Simulation summary

compound & symmetry & theory & remark & result \\
\hline
InHgO & P4/mmm & SevenNet-l3i5 (machine-learned potential) & doubtful: it relaxed to a cell whose proportions differ from the given one's by over 8% & cell volume per atom 19 Å3/atom \\
Ta4O5S5 & P-1, no. 2 & SevenNet-0 (machine-learned potential) & - & lowest q = 0 optical phonon frequency ν_opt (minus sign if imaginary) -109.6 cm^-1 \\